Computed values

## amorphous phosphosilicate with a 1:8 phosphorus-to-silicon atom ratio (represented by Si₃₂P₄O₇₄), reaction P=O + HF → P(F)-OH of one molecule with one P=O bond, at one 1.46 Å bond picked as typical, with the attacked P bonded to 4 O, and the double bond's O to 1 P
rev-vdW-DF2 on r²SCAN+rVV10 geometries results
remark: not checked against measurements; the glass is a bond-switching model
energy of the pre-reaction complex relative to the gas-phase molecule and the bare glass: -0.48 eV